[r2SCAN] filled skutterudite ThRu4P12, without spin polarization: E_form = -0.78 eV per atom
[r2SCAN] Au2InGaTe4 in I-4: E_form = -0.30 eV per atom
[r2SCAN] Zr6C2ON2 in C2/m: E_form = -1.65 eV per atom
[PBEsol] orthorhombic chromium monoboride: E_form = -0.58 eV per atom; vs lab value: formation enthalpy -78.9 kJ/mol (orthorhombic, 298 K)
[r²SCANh] Li5Sc4WIr4CuSn5 in I-4: E_form = -0.72 eV per atom
[r²SCAN+rVV10] Li2Ga3AlAs2Te4 in Cm: E_form = -0.55 eV per atom
[PBE0] beta-lutetium borate: E_form = -3.21 eV per atom
[r2SCAN] ordered Sc1.5Al0.5N in P6_3/mmc: E_form = -1.57 eV per atom
[r2SCAN] LiCa2Al in Fm-3m: E_form = -0.17 eV per atom
[r2SCAN] Li4FeIr2O8 in I4/mmm: E_form = -1.30 eV per atom
[r2SCAN] ThAu2 in P6/mmm: E_form = -0.78 eV per atom
[PBEsol] BaTh5P4 in P-3m1: E_form = -1.12 eV per atom